compound & space group & case & theory & result \\
\hline
MoPtZn & P4mm & - & AM05 & D(E) averaged from about 0.2 eV below to about 0.2 eV above E$_{F}$ 0.587 states/eV per atom \\
Ni4MgSb & C2/m & on the lattice of Ni4ZnSb & r²SCAN & D(E) averaged from about 0.2 eV below to about 0.2 eV above E$_{F}$ 0.610 states/eV per atom \\
LaAu$_{3}$Ge & No. 8 & - & LDA & D(E) averaged from about 0.2 eV below to about 0.2 eV above E$_{F}$ 0.433 states/eV per atom \\
TaPd$_{2}$Al & No. 123 & (001)-plane biaxial strain: +2% & MS0 & D(E) averaged from about 0.2 eV below to about 0.2 eV above E$_{F}$ 0.602 states/eV per atom; ⟨v$_{F}$⟩ 5.401 10⁵ m/s; energy difference ΔE with respect to the unstrained lattice 6.732 meV/atom; ⟨σ$_{∥}$⟩ (tension positive) 3.491 GPa \\